Calculated properties

r2SCAN gives rhodium in aluminum at 600 K a ΔG<sub>seg</sub> at grain boundaries of -0.479 eV, a strongest segregation energy of -0.704 eV and a volume change per solute atom of -6.88 Å³. r2SCAN gives Sn in Cu at 900 K a ΔG<sub>seg</sub> at grain boundaries of -0.571 eV, a strongest segregation energy of -1.01 eV and a volume change per solute atom of 10.6 Å³. r2SCAN predicts that chlorine in silver at 650 K has a ΔG<sub>seg</sub> at grain boundaries of -0.477 eV, a strongest segregation energy of -0.677 eV and a volume change per solute atom of 6.50 Å³. r2SCAN predicts that carbon in silver at 750 K has a ΔG<sub>seg</sub> at grain boundaries of -0.161 eV, a strongest segregation energy of -0.491 eV and a volume change per solute atom of 10.6 Å³. r2SCAN gives oxygen in copper at 600 K a ΔG<sub>seg</sub> at grain boundaries of -0.838 eV, a strongest segregation energy of -1.21 eV and a volume change per solute atom of 11.5 Å³. r2SCAN predicts that Pd in Pt at 600 K has a ΔG<sub>seg</sub> at grain boundaries of -0.022 eV, a strongest segregation energy of -0.053 eV and a volume change per solute atom of -0.528 Å³. r2SCAN predicts that titanium in copper at 900 K has a ΔG<sub>seg</sub> at grain boundaries of -0.402 eV, a strongest segregation energy of -0.527 eV and a volume change per solute atom of 5.16 Å³. r2SCAN predicts that ruthenium in silver at 650 K has a ΔG<sub>seg</sub> at grain boundaries of -0.053 eV, a strongest segregation energy of -0.045 eV and a volume change per solute atom of -2.79 Å³. r2SCAN predicts that silver in aluminum at 550 K has a ΔG<sub>seg</sub> at grain boundaries of -0.219 eV, a strongest segregation energy of -0.273 eV and a volume change per solute atom of 1.89 Å³. r2SCAN gives Cr in Cu at 700 K a ΔG<sub>seg</sub> at grain boundaries of -0.308 eV, a strongest segregation energy of -0.399 eV and a volume change per solute atom of 3.88 Å³. r2SCAN gives hafnium in nickel at 400 K a ΔG<sub>seg</sub> at grain boundaries of -0.982 eV, a strongest segregation energy of -1.10 eV and a volume change per solute atom of 9.13 Å³. r2SCAN predicts that beryllium in aluminum at 600 K has a ΔG<sub>seg</sub> at grain boundaries of -0.354 eV, a strongest segregation energy of -0.645 eV and a volume change per solute atom of -6.40 Å³. r2SCAN predicts that copper in silver at 550 K has a ΔG<sub>seg</sub> at grain boundaries of -0.180 eV, a strongest segregation energy of -0.310 eV and a volume change per solute atom of -5.38 Å³. r2SCAN predicts that cobalt in copper at 450 K has a ΔG<sub>seg</sub> at grain boundaries of -0.057 eV, a strongest segregation energy of -0.074 eV and a volume change per solute atom of 0.419 Å³. r2SCAN gives Co in Al at 750 K a ΔG<sub>seg</sub> at grain boundaries of -0.695 eV, a strongest segregation energy of -1.09 eV and a volume change per solute atom of -11.0 Å³. r2SCAN predicts that nickel in copper at 550 K has a ΔG<sub>seg</sub> at grain boundaries of -0.037 eV, a strongest segregation energy of -0.027 eV and a volume change per solute atom of -1.34 Å³. r2SCAN predicts that lead in copper at 700 K has a ΔG<sub>seg</sub> at grain boundaries of -0.864 eV, a strongest segregation energy of -1.33 eV and a volume change per solute atom of 14.3 Å³. r2SCAN gives palladium in silver at 700 K a ΔG<sub>seg</sub> at grain boundaries of -0.026 eV, a strongest segregation energy of -0.025 eV and a volume change per solute atom of -3.04 Å³. r2SCAN gives iron in copper at 900 K a ΔG<sub>seg</sub> at grain boundaries of -0.175 eV, a strongest segregation energy of -0.138 eV and a volume change per solute atom of 1.30 Å³. r2SCAN gives Si in Cu at 450 K a ΔG<sub>seg</sub> at grain boundaries of -0.427 eV, a strongest segregation energy of -0.515 eV and a volume change per solute atom of 0.768 Å³. r2SCAN predicts that Zr in Ag at 750 K has a ΔG<sub>seg</sub> at grain boundaries of -0.144 eV, a strongest segregation energy of -0.243 eV and a volume change per solute atom of 4.83 Å³. r2SCAN gives calcium in silver at 550 K a ΔG<sub>seg</sub> at grain boundaries of -0.487 eV, a strongest segregation energy of -0.700 eV and a volume change per solute atom of 10.4 Å³. r2SCAN predicts that nitrogen in silver at 650 K has a ΔG<sub>seg</sub> at grain boundaries of -0.231 eV, a strongest segregation energy of -0.578 eV and a volume change per solute atom of 11.4 Å³. r2SCAN gives palladium in aluminum at 650 K a ΔG<sub>seg</sub> at grain boundaries of -0.352 eV, a strongest segregation energy of -0.528 eV and a volume change per solute atom of -3.66 Å³. r2SCAN gives tin in nickel at 450 K a ΔG<sub>seg</sub> at grain boundaries of -0.736 eV, a strongest segregation energy of -1.01 eV and a volume change per solute atom of 8.63 Å³. r2SCAN predicts that phosphorus in copper at 600 K has a ΔG<sub>seg</sub> at grain boundaries of -0.867 eV, a strongest segregation energy of -1.05 eV and a volume change per solute atom of 1.30 Å³. r2SCAN predicts that vanadium in copper at 800 K has a ΔG<sub>seg</sub> at grain boundaries of -0.325 eV, a strongest segregation energy of -0.405 eV and a volume change per solute atom of 3.91 Å³. r2SCAN gives chlorine in copper at 650 K a ΔG<sub>seg</sub> at grain boundaries of -1.07 eV, a strongest segregation energy of -1.34 eV and a volume change per solute atom of 8.57 Å³. r2SCAN predicts that iodine in copper at 550 K has a ΔG<sub>seg</sub> at grain boundaries of -1.29 eV, a strongest segregation energy of -1.49 eV and a volume change per solute atom of 16.4 Å³. r2SCAN predicts that gold in aluminum at 600 K has a ΔG<sub>seg</sub> at grain boundaries of -0.470 eV, a strongest segregation energy of -0.527 eV and a volume change per solute atom of 0.616 Å³. r2SCAN predicts that magnesium in copper at 400 K has a ΔG<sub>seg</sub> at grain boundaries of -0.484 eV, a strongest segregation energy of -0.618 eV and a volume change per solute atom of 5.38 Å³. r2SCAN gives palladium in copper at 900 K a ΔG<sub>seg</sub> at grain boundaries of -0.185 eV, a strongest segregation energy of -0.374 eV and a volume change per solute atom of 4.03 Å³.